{"compound": "In1 O4 Pa1", "space_group": "C2/c", "method": "HSE06", "computed least direct gap [eV]": 4.62}
{"compound": "Al1 Be1 Ga1 O4", "space_group": "Pnma", "method": "HSE06", "computed least direct gap [eV]": 6.51, "computed band gap with spin-orbit coupling [eV]": 6.51}
{"compound": "Lu2 S2 Se1", "space_group": "R-3m", "method": "rev-vdW-DF2", "computed least direct gap [eV]": 2.89}
{"compound": "Ag1 Pt2 S2 Se1", "space_group": "C2/m", "method": "HSE06", "computed least direct gap [eV]": 0.94}
{"compound": "As4 Mg11 Se5", "space_group": "R-3m", "method": "HSE06", "computed least direct gap [eV]": 2.15, "computed band gap with spin-orbit coupling [eV]": 1.60}
{"compound": "Cs4 Se2 Sn1 Te2", "space_group": "Pnma", "method": "HSE06", "computed least direct gap [eV]": 2.48, "computed band gap with spin-orbit coupling [eV]": 2.29}
{"compound": "Ga2 Mg1 P4 Si1", "space_group": "I-4", "method": "r²SCAN", "computed least direct gap [eV]": 1.64}
{"compound": "Bi1 Mg2 Mo6 O24 Sc1", "space_group": "P2_1", "method": "HSE06", "computed least direct gap [eV]": 2.71}
{"compound": "As4 Si1 Te7", "space_group": "P-3m1", "method": "HSE06", "computed least direct gap [eV]": 0.38}
{"compound": "F3 N2 Y3", "space_group": "R-3m", "method": "HSE06", "computed least direct gap [eV]": 3.59, "computed band gap with spin-orbit coupling [eV]": 3.05}
{"compound": "cesium monosilicide", "space_group": "I4_1/acd", "method": "HSE06", "computed least direct gap [eV]": 1.71, "computed band gap with spin-orbit coupling [eV]": 1.71}
{"compound": "Ge1 O18 Ta2 Zr6", "space_group": "P2_1", "method": "HSE06", "computed least direct gap [eV]": 3.83}
{"compound": "As1 S1 Si1", "space_group": "Pnna", "method": "HSE06+D3", "computed least direct gap [eV]": 3.13, "computed band gap with spin-orbit coupling [eV]": 2.81, "density [g/cm³]": 3.46, "energy above competing phases [meV/atom]": 4}
{"compound": "O20 Si1 V7", "space_group": "P-1", "method": "r2SCAN+U", "computed least direct gap [eV]": 1.91}
{"compound": "barium thorium oxide", "space_group": "R-3", "method": "r2SCAN+rVV10", "computed least direct gap [eV]": 4.39}
{"compound": "Be2 Br4 S2 Si1", "space_group": "Ibam", "method": "HSE06", "computed least direct gap [eV]": 4.96}